Calculations on the gas-phase ligand exchange Pt(CH3)2(cod) + SiH3N(CH3)2 → Pt(N(CH3)2)(CH3)(cod) + SiH3CH3 (cod: 1,5-cyclooctadiene) with ωB97X-D3(BJ) yield a Pt–N internuclear separation for the new bond in the first-listed product of 2.00 Å, a Mayer bond order of the new Pt-N bond in the first product of 0.74, a Hirshfeld charge of Pt in the first product of 0.41 e, a length of the newly formed Si–C bond in the second product of 1.87 Å, a Mayer's bond order for the new silicon-carbon bond in the second-listed product of 1.10 and a Hirshfeld atomic charge of Si in the second reaction product of 0.31 e.